Simulation summary

Q: What does HSE06+BSE give for SrSbAsO6 (space group P312)?
A: The binding energy E_b of the lowest-energy direct exciton is 0.725 eV, the optical gap (lowest bright exciton) is 4.535 eV and the BSE refractive index at 589 nm is 1.926.

Q: What does LDA give for Y2SiMoO8 (space group I-4)?
A: The computed band gap is 2.35 eV.

Task: estimate the HSE06+D3(BJ) result for ZrTiSe2Te2 (space group P3m1).
Answer: volume per atom 24.2 A^3/atom

Task: estimate the HSE06 result for MgZr2Ge (space group P4/mmm).
Answer: elastic stiffness constant C13 80.11 GPa, elastic stiffness constant C33 127.5 GPa, elastic stiffness constant C44 85.10 GPa, Hill-averaged Poisson ratio 0.287, polycrystalline P-wave velocity 5.248 km/s and transverse wave speed c_T in a polycrystalline solid 2.867 km/s

Q: What does r²SCAN give for YTi2Ge2 (space group I4/mmm)?
A: The electron-phonon resistivity at 300 K is 28.4 micro-ohm cm.

Task: estimate the rVV10 result for HfPt2SSe5 (space group P3m1).
Answer: elastic stiffness constant C33 36.84 GPa, elastic stiffness constant C44 17.89 GPa and Hill-averaged Poisson ratio 0.243

Task: estimate the r²SCAN+D3(BJ)-ATM result for Rb2SeCl4IBr (space group I4mm) ([100]–[001] shear strain: +1.5%).
Answer: mean electronic dielectric constant ε_∞ 3.832 and long-wavelength refractive index n_∞ averaged over polarisation directions 1.958

Q: What does r²SCAN give for MnNi3S4 (space group P-43m) (-2.25% (110) biaxial strain, out-of-plane dimension fixed)?
A: The lowest zone-center optical phonon frequency (negative if imaginary) is 121.9 1/cm.

Task: estimate the r²SCAN result for BeZn3S4 (space group P-43m).
Answer: volume per atom 18.2 A^3/atom

Q: What does PET-OMat-S (machine-learned potential) give for LaAuGa6 (space group P4/mmm) (-1% equibiaxial strain in (100)) (remark: without LO-TO splitting)?
A: The highest phonon wavenumber at q = 0 (without LO–TO splitting) is 245 1/cm.

Q: What does PET-OMat-S+D3(BJ) (machine-learned potential) give for Cd3ZnTe4 (space group Amm2) (+1.5% [100] uniaxial strain) (remark: without LO-TO splitting)?
A: The highest phonon wavenumber at q = 0 (without LO–TO splitting) is 167 1/cm.

Q: What does r²SCAN give for ZnSc2SeS3 (space group Cm)?
A: The static ε_r is 8.7.